DFT-r2SCAN predicts that HgBrCl in Cmc21, No. 36 has an electronic dielectric permittivity εel (r2SCAN meta-GGA) of 3.78. DFT-r2SCAN gives ZnFe2TcO6 in R3 an E(lowest collinear) − E(noncollinear) of 0.0 meV per magnetic atom, a stabilisation energy of non-collinear magnetic order at fixed crystal structure of 0.0 meV per magnetic atom, a stabilisation energy of non-coplanar magnetic order with respect to the lowest-energy planar or collinear order of 0.0 meV per magnetic atom, an energy lowering from the trial's own spin structure to the most stable one found, whether collinear or non-collinear of 0.0 meV per magnetic atom, a net magnetic moment per magnetic atom with unconstrained spin directions of 1.00 μ_B and a magnetisation with non-collinear order allowed of 0.34 T.